Calculated properties

- LiRuF6 in R-3: r²SCAN magnetization M 0.0 μB/atom
- Ag2FeO3 in Cmc21: r²SCAN magnetization M 0.0 μB/atom
- SrTa2NbO6 in Immm, No. 71: r²SCAN magnetization M 0.0 μB/atom
- EuVO3 in Pnma, No. 62: GGA-PBE magnetization M 0.0 μB/atom
- AuTe2Br in Cmcm, No. 63: optB86b-vdW magnetization M 0.0 μB/atom
- ZnGeN2 in P-42c: r²SCAN magnetization M 0.0 μB/atom
- NaBaAu in P-62m, No. 189: GGA-PBE magnetization M 0.0 μB/atom
- CsCuCrF6 in Imma, No. 74: r2SCAN+U magnetization M 0.0 μB/atom
- ReRuBe2Si2 in P4mm, No. 99: GGA-PBE magnetization M 0.0 μB/atom
- 1T-nickel ditelluride in P-3m1, No. 164: r²SCAN magnetization M 0.0 μB/atom
- YCoGeH2 in P63/mmc, No. 194: r2SCAN+rVV10 (remark: the magnetic order is undecided) magnetization M 0.1 μB/atom
- LuHfN2Br in R-3m, No. 166: r2SCAN+rVV10 magnetization M 0.0 μB/atom
- KCuTiS3 in Cmcm: r²SCAN magnetization M 0.0 μB/atom
- KMn4AsS3 in Amm2, No. 38: r2SCANh magnetization M 0.0 μB/atom
- Li3VS4 in Pmn21: r²SCAN magnetization M 0.0 μB/atom
- Mn2Fe3Al3 in I4/mmm, No. 139: r²SCAN (remark: the magnetic order is undecided) magnetization M 1.6 μB/atom
- CuFeO(PO4) in Pnma, No. 62: r²SCAN magnetization M 0.0 μB/atom
- cadmium telluromolybdate in P-421m, No. 113: r2SCAN+rVV10 magnetization M 0.0 μB/atom
- ZrGeO4 in I41/a: r²SCAN magnetization M 0.0 μB/atom
- K3As2Br9 in P-3m1, No. 164: r2SCAN+rVV10 magnetization M 0.0 μB/atom
- ZnCo(PO4)(OH) in P-1, No. 2: r2SCAN+U magnetization M 0.0 μB/atom
- zinc blende calcium telluride: HSEsol magnetization M 0.0 μB/atom
- Na5CoO4 in C2, No. 5: r²SCAN magnetization M 0.0 μB/atom
- KCoF4 in Cmcm: HSE magnetization M 0.0 μB/atom